Task: estimate the TASK result for a vacancy on the Ga site near the interface of HfO₂ and GaAs (110) (1.1 Å into the GaAs from interface 2, the lower (110) face of GaAs against HfO2, at a site bonded to 3 As + 1 O) (remark: one site in one model; includes a wider rearrangement of the stack; the defect moves or rebonds away from this site; not converged with the cell's size; the same calculation in HSE06 missed its lab check).
Answer: transition level above valence band of GaAs (-1/-3) 0.59 eV

Q: What does hybrid DFT (HSE06) give for N-on-O substitutional defect near the amorphous SiO₂/amorphous InGaZnO₄ heterointerface (6.3 Å into the amorphous InGaZnO4 from interface 2) (remark: one site in one model; the glass itself may hold the carrier; includes a wider rearrangement of the stack; an unsure charge correction; its depth differs with its charge; this method missed its lab check)?
A: The transition level above valence band of amorphous InGaZnO4 (+5/+3) is 1.83 eV.

Task: estimate the PBEsol ΔSCF on r2SCAN+rVV10 geometries result for an N atom (in a molecule with no bond to the surface; bonded to H, N and C) of intact adsorbed benzotriazole on Si(100)-(2×1), with one OH and one H on each dimer, and every OH on the same side of the row (coverage 0.85 per nm²) (remark: not checked against measurements; the surface is metastable, as it has a lower form; less sure, as electrons probably drifted into a level that the hole pulls down).
Answer: core-level N 1s binding-energy shift (relative to N bonded to H, C and N in gaseous benzotriazole) -0.56 eV

Task: estimate the binary-encounter-Bethe (BEB) theory on G0W0 levels//ωB97X-D3(BJ) result for gaseous ZnMe(NiPr2) (name: (diisopropylamido)(methyl)zinc) (remark: not checked against measurements).
Answer: total electron-impact ionization cross section at 50 eV 24.4 Å², total electron-impact ionization cross section at 70 eV 26.0 Å², total electron-impact ionization cross section at 100 eV 25.6 Å², total electron-impact ionization cross section at 200 eV 20.8 Å², total electron-impact ionization cross section at 500 eV 12.7 Å² and total electron-impact ionization cross section at 1000 eV 7.82 Å²

Task: estimate the DFT (r2SCAN) result for an O atom (bonded to 3 In and 1 Ga; 2.76 Å from the defect) at interstitial H (charge -1; as a hydroxyl; nearest metals Zn at 2.4 Å, Ga at 2.4 Å, In at 2.6 Å, In at 2.8 Å and Zn at 3.0 Å) in amorphous mixed oxide of indium, gallium and zinc in the atomic proportions 2:1:3 (remark: such values missed their lab check; a learned potential made the glass; metals trap two of the electrons, and in HSE06 such forms are almost never as stable as charge +1).
Answer: quadrupole coupling C_Q of ¹⁷O -3.11 MHz and field-gradient asymmetry η 0.83

Q: What does a mean-field microkinetic model on r2SCAN+rVV10//rev-vdW-DF2 (worse than guessing on published processes) give for a thermal MoCl₄–SiHCl₃–H₂ ABC ALD cycle for MoSi₂ on the Mo/Si-terminated (110) face of tetragonal MoSi₂ (doses: 10 Pa for 2 s then 100 Pa for 10 s then 100 Pa for 10 s, with 5 s purges) (remark: this model missed its lab check; some by-products' volatility is assumed; a dose's limit may be the assumed depth at some temperatures)?
A: The lowest temperature of the ALD window (scanned from 50 to 400 °C) is 225 °C.

Task: estimate the HISS result for a •N≡Ga2Al dangling bond with an added F, near the interface of Si₃N₄ on polar-face Al₀.₂₅Ga₀.₇₅N (1.0 Å into the Al0.25Ga0.75N from interface 2, the N face, (000-1), of Al0.25Ga0.75N against Si3N4) (remark: one site in one model; a lower structure may be missing; the passivant doesn't stay bonded at the defect; the defect moves or rebonds away from this site; its depth differs with its charge; the same calculation in HSE06 missed its lab check).
Answer: transition level above valence band of Al0.25Ga0.75N (-1/-2) 2.17 eV

Q: What does DFT (r2SCAN) give for a free-standing 0.76 nm diameter [2-1-10] nanowire of Pt2Al3 (space group P-3m1) (12 atoms per repeat, as Al7Pt5, 300 K, current along the wire) (remark: not checked against measurements; very sensitive to the Fermi level)?
A: The ballistic conductance (Fermi level shifted by -0.2 eV) is 3.55 G₀, the ballistic conductance (Fermi level shifted by -0.1 eV) is 2.48 G₀, the ballistic conductance (Fermi level shifted by +0.1 eV) is 4.30 G₀ and the ballistic conductance (Fermi level shifted by +0.2 eV) is 3.73 G₀.

Task: estimate the r2SCAN+rVV10//rev-vdW-DF2 result for the reaction CoCp(CO)2* + H* → Co(CO)2* + CpH* on Si-terminated CoSi2(111) precovered with 8.1 H per nm² (1.49 nm² cell) (remark: the same calculation in rev-vdW-DF2 missed its lab check on clean surfaces' barriers; the layer has a lower arrangement that the search missed; the saddle has no imaginary mode on a rigid slab; a lower path, on which other bonds change too, may exist; the barrier may be too low, as DFT didn't follow the whole path; a lower path may have been missed; DFT didn't follow the whole path).
Answer: activation barrier from the separately adsorbed reactants 2.53 eV

Q: What does DFT (r2SCAN) give for In-site Mg paired with In-site Si in bixbyite diindium trioxide (space group Ia-3) (charge 0, C1 symmetry, local vibrational mode: the 5th highest of 6 found about its light atoms, mostly of atoms other than the defect's Si and Mg, in a phonon gap) (remark: its lab check passed, but had no case like this; the structure may be metastable in r2SCAN; further local modes may be missing; may lie within the host's longitudinal optical band)?
A: The isotope shift of the harmonic wavenumber (²⁶Mg in place of ²⁴Mg at the defect's Mg) is -0.6 cm-1 and the isotope shift of the harmonic wavenumber (¹⁸O in place of ¹⁶O at a nearby O) is -6.5 cm-1.

Task: estimate the r2SCAN+rVV10 result for an F atom (bonded to Si; F-Si 1.63 Å) of intact adsorbed SiF4 on pristine (-111) facet of m-HfO₂ (coverage 0.76 per nm²) (remark: at best metastable, as a reacted form is lower).
Answer: height above the adsorbate-free surface's top heavy atom 1.4 Å

Q: What does LC-ωPBE-D3(BJ)/SMD//B3LYP-D4 give for cleavage of SiH₂(SiH₃)-H at the Si-H bond by OH⁻ in the presence of N(CH₃)₄⁺ in aqueous solution, as a model of silicon (3 further explicit waters, etchant at 1 mol/L, its parts already together, associative path) (remark: this method missed its lab check)?
A: The Gibbs energy of the reactant complex relative to the separated reactants (25 °C) is 25.5 kJ/mol, the Gibbs energy of the first transition state relative to the separated reactants (Si-O forms, 25 °C) is 51.4 kJ/mol, the Gibbs energy of the intermediate relative to the separated reactants (adduct, 25 °C) is 36.7 kJ/mol, the Gibbs energy of the second transition state relative to the separated reactants (Si-H breaks and H transfer, 25 °C) is 65.3 kJ/mol and the Gibbs energy of the product complex relative to the separated reactants (25 °C) is -53.5 kJ/mol.

Task: estimate the rev-vdW-DF2//r2SCAN+rVV10 result for the reaction Ni* + F* + HNMe2(g) → Ni(NMe2)* + HF(g) at a top Ni atom (originally bonded to 5 F) on NiF₂(110) surface (1.20 nm² cell) (remark: not checked against measurements).
Answer: reaction energy of the ligand's uptake 0.87 eV

Q: What does dielectric-dependent range-separated hybrid r2SCAN give for Al on W's site beside a vacancy of Se in free-standing monolayer 2H-WSe2 (remark: such values missed their lab check)?
A: The transition level above valence band (+1/0) is 0.42 eV, the transition level below conduction band (+1/0) is 2.16 eV, the transition level relative to the vacuum level (+1/0) is -5.35 eV, the transition level above valence band (0/-1) is 1.36 eV, the transition level below conduction band (0/-1) is 1.21 eV and the transition level relative to the vacuum level (0/-1) is -4.40 eV.

Q: What does r2SCAN+rVV10 give for a Si dangling bond (backed by two Si and one Ge, a centre of the Pb family) near the interface of SiO₂ on fully strained Si₀.₅Ge₀.₅(001) (a_∥ = a_Si) (0.9 Å into the Si0.5Ge0.5 from interface 1, total charge 0, reaction: Si-H + HF → Si-F + H2) (remark: one path at one site in one model; not checked against measurements)?
A: The energy of the initial state relative to the neutral passivated site alone and HF in the gas is -0.50 eV, the energy of the transition state relative to the neutral passivated site alone and HF in the gas is 1.02 eV and the reaction energy from separated reactants to separated products is -1.03 eV.

Q: What does hybrid DFT (HSE06) give for a substitutional O dopant paired with a C vacancy in diamond (carbon) (net spin 0 μB at charge +2 and 1 μB at charge +1) (remark: may be a broken-symmetry spin state; such values missed their lab check)?
A: The emission width at 0 K (electron capture at charge +2) is 0.24 eV.